formula & space group & case & theory & distance from the Se atom to its nearest neighbour, Bi (charge 0) [Å] & displacement of the Se atom from the lattice site (charge 0) [Å] \\
\hline
BiSbTe3 & P2/m & Se on Te's site, an ordered alloy, on the 1e site with 2 Sb + 4 Bi neighbours at a mean 3.23 Å & DFT-HSE06 & 3.10 & 0.01 \\